Calculated properties

Calculations on the CaAg2 (011) surface (space group Imma, no. 74) (CaAg-terminated, with Ag beneath) with r2SCAN yield a surface formation energy of 0.73 J m-2.